First-principles data

HfNb5C3N3 (P3m1), Zr substituting for Hf, 1 in 4 by r2SCAN meta-GGA -> N(E) within ~0.4 eV of EF 0.311 states/eV per atom
Nb2Mo6C3N5 (P3m1, #156), W atom occupying a Mo lattice site (W_Mo) (site 2 of 6), 5.56% W doping by DFT (PBEsol) -> N(E) within ~0.4 eV of EF 0.333 states/eV per atom
In5N4P (Cm, #8), S atom occupying a N lattice site (S_N) (site 4 of 4), 1 out of 12 by r2SCAN meta-GGA -> N(E) within ~0.4 eV of EF 0.087 states/eV per atom
ZrRh6Ge4 (P-6m2), neutral Ge vacancy (9-fold site), 33-atom cell by DFT (PBEsol) -> N(E) within ~0.4 eV of EF 0.578 states/eV per atom
TaWC (P-3m1, #164) by DFT (PBEsol) -> N(E) within ~0.4 eV of EF 0.348 states/eV per atom
titanium monosulfide (P-6m2, #187), Cl atom occupying a S lattice site (Cl_S), 1 out of 27 by HSE06 hybrid DFT -> N(E) within ~0.4 eV of EF 0.162 states/eV per atom
MgSn3 (I4/mmm, #139) by HSE06 hybrid DFT -> N(E) within ~0.4 eV of EF 0.452 states/eV per atom
Rh7Pt5 (C2/m, #12), Au atom occupying a Pt lattice site (Au_Pt) (next to 3 Pt and 9 Rh), 20% Au doping by DFT (PBEsol) -> N(E) within ~0.4 eV of EF 1.562 states/eV per atom
TaSn2S3Se3 (P3m1, #156), neutral S antisite on the Se site (S_Se) (site 1 of 3), cell size N_atoms = 36 by DFT-LDA -> N(E) within ~0.4 eV of EF 0.246 states/eV per atom
Sc3MnAl3Si2 (P31m, #157), Sn atom occupying a Si lattice site (Sn_Si), 1 out of 6 by r2SCAN meta-GGA (remark: not the ground state; doubtful: the cells may differ in a second way, such as a distortion that only some of them made, so their differences needn't come from the stated change) -> N(E) within ~0.4 eV of EF 0.437 states/eV per atom, near-EF spin polarization -26.61 %, highest spin magnetic moment among all atomic sites 2.608 Bohr magnetons
Sn2SiGe3 (I-4m2, #119), neutral Ge vacancy (V_Ge) (next to 4 Sn), cell size N_atoms = 30 by r2SCAN meta-GGA -> N(E) within ~0.4 eV of EF 0.141 states/eV per atom
Hf5Ta2C7 (C2/m, #12), neutral C vacancy (V_C) (site 1 of 4), cell size N_atoms = 42 by DFT (PBEsol) -> N(E) within ~0.4 eV of EF 0.233 states/eV per atom
Fr2CuF5 (P4/mmm) by r²SCAN+D3(BJ) (remark: doubtful: the cell's symmetry or starting geometry may have kept it from a lower structure) -> N(E) within ~0.4 eV of EF 0.251 states/eV per atom, near-EF spin polarization 49.78 %
Zr3Rh2PdAl3 (P31m, #157), Mn atom occupying a Rh lattice site (Mn_Rh), 1 out of 6 by r2SCAN meta-GGA -> N(E) within ~0.4 eV of EF 0.510 states/eV per atom
ZrCoSi (P2_1/m, #11) by r²SCAN-L (remark: doubtful: the average over energy may be far from the value at the Fermi level itself, and can even change the other way) -> N(E) within ~0.4 eV of EF 0.690 states/eV per atom
Ba8Bi5Se (I-4), neutral Bi vacancy (site 2 of 2), 28-atom cell by HSE12s -> N(E) within ~0.4 eV of EF 0.102 states/eV per atom
AlB2-type scandium diboride by AM05 -> N(E) within ~0.4 eV of EF 0.302 states/eV per atom
Mg15Sb (P-6m2, #187), Cu atom occupying a Mg lattice site (Cu_Mg) (site 2 of 5), 1 out of 45 by HSE06 hybrid DFT -> N(E) within ~0.4 eV of EF 0.330 states/eV per atom
Al7InB2N4As6 (Pm) by TM -> N(E) within ~0.4 eV of EF 0.189 states/eV per atom
Pd7Ge (Fm-3m, #225), Sn atom occupying a Ge lattice site (Sn_Ge), 1 out of 4 by TPSS -> N(E) within ~0.4 eV of EF 1.129 states/eV per atom
neptunium dodecaboride (Fm-3m, #225) by DFT (PBEsol) (remark: doubtful) -> N(E) within ~0.4 eV of EF 0.393 states/eV per atom
Ta4V9 (R-3m, #166) by HSE06 hybrid DFT -> N(E) within ~0.4 eV of EF 0.756 states/eV per atom
RhNi3Se8 (P-3m1, #164) by r2SCAN meta-GGA -> N(E) within ~0.4 eV of EF 0.367 states/eV per atom
B1 zirconium nitride, H atom occupying a N lattice site (H_N), 1 out of 16 by r2SCAN meta-GGA -> N(E) within ~0.4 eV of EF 0.306 states/eV per atom